First-principles data

## NaSTeY (Cmmm, #65)
r2SCAN meta-GGA results
mean high-frequency relative permittivity: 6.398
orientationally averaged refractive index in the long-wavelength limit: 2.530

## HfMg2O4 (C2/m, #12)
r2SCAN+D3(BJ) results
mean high-frequency relative permittivity: 3.202
orientationally averaged refractive index in the long-wavelength limit: 1.789

## ordered LiAlTe1.5Se0.5 (C2, #5)
DFT (PBEsol) results
mean high-frequency relative permittivity: 6.087
orientationally averaged refractive index in the long-wavelength limit: 2.467

## CaGe2O7Zr (C2, #5)
r2SCAN+D3(BJ)-ATM results
mean high-frequency relative permittivity: 3.417
orientationally averaged refractive index in the long-wavelength limit: 1.849

## cadmium orthogermanate (Cd2GeO4) (C2/m, #12), on the lattice of Cd2HfO4
r2SCAN meta-GGA results
remark: doubtful
mean high-frequency relative permittivity: 5.600
orientationally averaged refractive index in the long-wavelength limit: 2.366

## ordered Ga0.8Al0.2P0.6As0.4 (R3m, #160), -1.5% biaxial strain in the (10-10) plane
DFT (PBEsol) results
remark: doubtful
mean high-frequency relative permittivity: 10.91
orientationally averaged refractive index in the long-wavelength limit: 3.303

## Mg3O7Zn4 (R3m, #160), +2% biaxial strain in the (0001) plane
r2SCAN+D3(BJ)-ATM results
mean high-frequency relative permittivity: 3.659
orientationally averaged refractive index in the long-wavelength limit: 1.913

## BeCd2MgSe2Te2 (Cmm2, #35)
r2SCAN meta-GGA results
mean high-frequency relative permittivity: 6.290
orientationally averaged refractive index in the long-wavelength limit: 2.508

## BeLiO4V (I-4, #82), +1.5% biaxial strain in the (100) plane
r2SCAN+D3(BJ)-ATM results
mean high-frequency relative permittivity: 3.320
orientationally averaged refractive index in the long-wavelength limit: 1.822

## AlBiO3 (C2/m, #12)
r2SCAN+D3(BJ) results
mean high-frequency relative permittivity: 4.995
orientationally averaged refractive index in the long-wavelength limit: 2.235

## La3S3Se2TeTl3 (Cm, #8)
r2SCAN meta-GGA results
mean high-frequency relative permittivity: 6.835
orientationally averaged refractive index in the long-wavelength limit: 2.614

## BeHg3S4 (I-42m)
HLE16 results
mean high-frequency relative permittivity: 6.258
orientationally averaged refractive index in the long-wavelength limit: 2.502